Calculated properties

PBEsol ΔSCF on HSE06 geometries gives a Si atom (bonded to 1 O at 1.79 Å and 4 N at 1.79 to 2.00 Å; bonded to the added O; 3.2 Å into the amorphous Si3N4 from the interface) at interstitial O (charge -2; 2.6 Å into the amorphous Si3N4 from the interface) in a stack of SiO₂-covered Si₃N₄ (remark: atoms' shifts narrowly missed their lab check; one small model of the interface; the frozen core made Si's shifts 12% too large in test molecules) an E_B(Si 2p, with defect) − E_B(Si 2p, same atom without defect) of -0.91 eV, a contribution of initial-state effects to the silicon 2p XPS shift compared with the same atom without the defect of -0.84 eV and a ΔE_B^final(Si 2p), screening term only, vs. the same atom without the defect of -0.07 eV.